Calculated properties

Within PBEsol, Cd5S2SeTe2 (R3m) (remark: doubtful) is found to have an elastic constant C44 of 12.39 GPa, a Poisson's ratio (Hill average) of 0.374, a longitudinal speed of sound in a polycrystal of 3.491 km/s, a transverse speed of sound in a polycrystal of 1.564 km/s and an elastic Debye temperature of 170.7 K.
a NiCo2Ir(100) slab (P21/m) (15.4 Å thick film) was studied in PBE, where its work function equals 4.69 eV.